Calculated properties

Formula	Symmetry	Method	avg. Bader vol. (In) [Å^3]	avg. Bader vol. (Sn) [Å^3]
In3Sn2	R-3m	r²SCAN	26.5	27.2